Simulation summary

LC-ωPBE-D3(BJ)/SMD//B3LYP-D4 run on the aqueous cleavage of the Si-N bond of Si(NH2)3-N(SiH3)2 (a cluster model of silicon nitride) by water (helped by H3PO4), 3 further explicit waters, etchant at 1 mol/L, associative path (remark: this method missed its lab check) finished: G(reactant complex) − G(separated reactants) at 25 °C = -5.0 kJ mol⁻¹, ΔG_TS1 relative to the sum of the isolated reactants (Si–O bond making, T = 25 °C) = 5.8 kJ mol⁻¹, G_rel of the 1st intermediate (adduct, T = 25 °C, referenced to separated reactants) = -15.9 kJ mol⁻¹, TS2 free energy vs. free reactants (2 H transfers, 25 °C) = -13.1 kJ mol⁻¹, free energy of intermediate 2 (an adduct) with respect to the isolated reactants at 25 °C = -70.1 kJ mol⁻¹, G(INT3, adduct) − G(separated reactants) at 25 °C = -51.8 kJ mol⁻¹
r²SCAN-D4/SMD//B3LYP-D4 run on the aqueous cleavage of the Si-N bond of Si(NH2)2(OH)-NHSiH3 (a cluster model of silicon nitride) by NH2O⁻, 3 further explicit waters, etchant at 1 mol/L, associative path (remark: this method missed its lab check) finished: G(reactant complex) − G(separated reactants) at 25 °C = -14.1 kJ mol⁻¹, ΔG_TS1 relative to the sum of the isolated reactants (Si–O bond making, T = 25 °C) = 33.1 kJ mol⁻¹, G_rel of the 1st intermediate (adduct, T = 25 °C, referenced to separated reactants) = 10.4 kJ mol⁻¹, G(TS2) − G(separated reactants) for H transfer at 25 °C = 41.0 kJ mol⁻¹, free energy of intermediate 2 (an adduct) with respect to the isolated reactants at 25 °C = 44.2 kJ mol⁻¹, Gibbs free energy change from the separated reactants to the product complex at 25 °C = -25.3 kJ mol⁻¹
r²SCAN-D4/SMD//B3LYP-D4 run on the aqueous cleavage of the Sn-O bond of Sn(OH)3-OSn(OH)3 (a cluster model of SnO2) by HF2⁻, no further explicit waters, etchant at 1 mol/L, a path on which the metal first binds the new group (remark: this method missed its lab check; includes the metal's uptake of water; the metal may hold too few waters; with so few waters the separated reactants lie too high, so the etchant seems too reactive; forms with a further bridge, which can be much lower, were left out) finished: G(reactant complex) − G(separated reactants) at 25 °C = -25.4 kJ mol⁻¹, relative Gibbs energy of TS1 (Sn-F bond forming and H transfer, 25 °C, separated reactants taken as zero) = -17.5 kJ mol⁻¹, free energy at 25 °C of the intermediate with the bond unbroken and a new non-aqua ligand on the metal centre, relative to the isolated reactants = -69.4 kJ mol⁻¹, ΔG_TS2 (Sn-O breaking + H transfer, T = 25 °C, relative to the free reactants) = 2.8 kJ mol⁻¹, Gibbs free energy change from the separated reactants to the product complex at 25 °C = -82.7 kJ mol⁻¹
LC-ωPBE-D3(BJ)/SMD//B3LYP-D4 run on aqueous reaction of HF2⁻ with the borosilicate glass model cluster Si(OH)3-OB(OH)3⁻ to break the Si-O bond, 3 further explicit waters, etchant at 1 mol/L, associative path (remark: this method missed its lab check; continuum solvation is poor at so high a charge) finished: G(reactant complex) − G(separated reactants) at 25 °C = 11.6 kJ mol⁻¹, ΔG_TS1 relative to the sum of the isolated reactants (Si–F bond making, T = 25 °C) = 63.9 kJ mol⁻¹, Gibbs free energy of the intermediate (adduct) relative to the separated reactants at 25 °C = 54.0 kJ mol⁻¹, G(TS2) − ΣG(isolated reactants) for Si–O bond breaking with 2 H transfers at 25 °C = 58.7 kJ mol⁻¹, Gibbs free energy change from the separated reactants to the product complex at 25 °C = 13.8 kJ mol⁻¹
ωB97M-V/C-PCM//B3LYP-D4 run on oxidation of the Ge–H bond in the germanium cluster model Ge(GeH3)2F-H by HO2⁻ in water, 3 further explicit waters, etchant at 1 mol/L, multistep oxidation (remark: this method missed its lab check) finished: G(reactant complex) − G(separated reactants) at 25 °C = 10.7 kJ mol⁻¹, Gibbs free energy of the intermediate (adduct) relative to the separated reactants at 25 °C = -22.6 kJ mol⁻¹, Gibbs free energy change from the separated reactants to the product complex at 25 °C = -385.1 kJ mol⁻¹
PBE0-D3(BJ)/SMD//B3LYP-D4 run on Si–H bond-breaking reaction of Si(OH)2F-H with HF in water, 3 further explicit waters, etchant at 1 mol/L, associative path (remark: this method missed its lab check) finished: G(reactant complex) − G(separated reactants) at 25 °C = 13.1 kJ mol⁻¹, ΔG(separated reactants → TS1) for Si-F formation with 2 H transfers at 25 °C = 32.6 kJ mol⁻¹, Gibbs free energy of the intermediate (adduct) relative to the separated reactants at 25 °C = 21.7 kJ mol⁻¹, relative Gibbs energy of TS2 (Si-H cleavage and H transfer, 25 °C, separated reactants = 0) = 65.3 kJ mol⁻¹, Gibbs free energy change from the separated reactants to the product complex at 25 °C = -75.2 kJ mol⁻¹
ωB97M-V/C-PCM//B3LYP-D4 run on Sn-O bond breaking (Sn-oxo resist model cluster: Sn(OH)3-OSn(OH)2CH3, reagent: H3PO4, solvent: water), 3 further explicit waters, etchant at 1 mol/L, a path on which the metal first binds the new group (remark: this method missed its lab check; includes the metal's uptake of water; the metal may hold too few waters; forms with a further bridge, which can be much lower, were left out) finished: G(reactant complex) − G(separated reactants) at 25 °C = -24.7 kJ mol⁻¹, ΔG_TS1 relative to the sum of the isolated reactants (Sn–O bond making, T = 25 °C) = -27.0 kJ mol⁻¹, free energy at 25 °C of the intermediate with the bond unbroken and a new non-aqua ligand on the metal centre, relative to the isolated reactants = -84.2 kJ mol⁻¹, Gibbs free energy change from the separated reactants to the product complex at 25 °C = -33.3 kJ mol⁻¹
ωB97M-V/C-PCM//B3LYP-D4 run on silicon–hydrogen bond hydrolysis in SiH2F-H by liquid water, 3 further explicit waters, in pure water, associative path (remark: this method missed its lab check) finished: G(reactant complex) − G(separated reactants) at 25 °C = 27.3 kJ mol⁻¹, G_rel of the 1st intermediate (adduct, T = 25 °C, referenced to separated reactants) = 16.8 kJ mol⁻¹, free energy of intermediate 2 (an adduct) with respect to the isolated reactants at 25 °C = 73.9 kJ mol⁻¹, Gibbs energy of the third transition state relative to the separated reactants (Si-H breaks and H transfer, 25 °C) = 78.8 kJ/mol, Gibbs free energy change from the separated reactants to the product complex at 25 °C = -73.5 kJ mol⁻¹
ωB97M-V/SMD//B3LYP-D4 run on Ge–O bond breaking by HCl(aq) in the oxide of SiGe modeled as a Ge(OH)3-OSiH3 cluster, 3 further explicit waters, etchant at 1 mol/L, its parts already together, associative path (remark: this method missed its lab check) finished: G(reactant complex) − G(separated reactants) at 25 °C = 13.3 kJ mol⁻¹, ΔG_TS1 relative to the sum of the isolated reactants (Ge–Cl bond making, T = 25 °C) = 27.3 kJ mol⁻¹, G_rel of the 1st intermediate (adduct, T = 25 °C, referenced to separated reactants) = 20.7 kJ mol⁻¹, TS2 free energy vs. free reactants (2 H transfers, 25 °C) = 28.9 kJ mol⁻¹, free energy of intermediate 2 (an adduct) with respect to the isolated reactants at 25 °C = 28.1 kJ mol⁻¹, relative Gibbs energy of TS3 (Ge-O scission, 25 °C, separated reactants = 0) = 30.3 kJ mol⁻¹
PBE0-D3(BJ)/SMD//B3LYP-D4 run on aqueous cleavage of the In-O bond of [In(OH)3-OSi(OH)3]⁻ (a cluster model of a silicate of In) by acid hydrolysis with H3O⁺, 3 further explicit waters, etchant at 1 mol/L, hydrolysis (remark: this method missed its lab check; includes the metal's uptake of water; the metal may hold too few waters; forms with a further bridge, which can be much lower, were left out) finished: G(reactant complex) − G(separated reactants) at 25 °C = -48.5 kJ mol⁻¹, transition-state Gibbs energy with respect to the separated reactants (In–O scission, 25 °C) = -15.1 kJ mol⁻¹, Gibbs free energy change from the separated reactants to the product complex at 25 °C = -38.1 kJ mol⁻¹
LC-ωPBE-D3(BJ)/SMD//B3LYP-D4 run on the aqueous cleavage of the Si-Sn bond of SiF3-SnH3 (a cluster model of SiGeSn) by OH⁻, 3 further explicit waters, etchant at 1 mol/L, associative path (remark: this method missed its lab check) finished: G(reactant complex) − G(separated reactants) at 25 °C = 38.1 kJ mol⁻¹, G_rel of the 1st intermediate (adduct, T = 25 °C, referenced to separated reactants) = -63.3 kJ mol⁻¹, ΔG‡(TS2) with respect to the separated reactants for Si–Sn bond scission at 25 °C = -26.6 kJ mol⁻¹, relative Gibbs energy ΔG of INT2 (bond cleaved, incoming group bound to the central atom, 25 °C, separated reactants as zero) = -43.4 kJ mol⁻¹, free-energy change at 25 °C on going from the isolated reactants to the third transition state (formation of the Si-O bond) = -39.2 kJ mol⁻¹, Gibbs free energy of intermediate 3 (bond cleaved, new group on the central atom) relative to the separated reactants at 25 °C = -53.4 kJ mol⁻¹
ωB97M-V/SMD//B3LYP-D4 run on cleavage of the Si–Si bond in the Si cluster model Si(SiH3)2(OH)-SiH3 by aqueous HF2⁻, 4 further explicit waters, etchant at 1 mol/L, associative path (remark: this method missed its lab check) finished: G(reactant complex) − G(separated reactants) at 25 °C = 21.3 kJ mol⁻¹, ΔG(separated reactants → TS1) for Si-F formation with 2 H transfers at 25 °C = 54.7 kJ mol⁻¹, G_rel of the 1st intermediate (adduct, T = 25 °C, referenced to separated reactants) = 39.8 kJ mol⁻¹, relative Gibbs energy ΔG of INT2 (bond cleaved, incoming group bound to the central atom, 25 °C, separated reactants as zero) = 66.4 kJ mol⁻¹, Gibbs free energy of TS3 (2 H transfers) relative to the separated reactants at 25 °C = 72.6 kJ mol⁻¹, Gibbs free energy change from the separated reactants to the product complex at 25 °C = -92.4 kJ mol⁻¹